We ran MVS on the (110) surface of orthorhombic Hf$_4$Zr$_3$Ti intermetallic (Pmn2$_1$, No. 31) (10.6 Å slab) and found that its electronic DOS in a window of about ±0.2 eV centered on the Fermi energy is 1.167 states/eV per atom.